Simulation summary

Within DFT-HSE06, Nb3VW2 (P3m1) is found to have a heat of formation of -0.01 eV atom⁻¹.
Ru2Si (P-62m) was studied in AM05, where its heat of formation equals -0.35 eV atom⁻¹.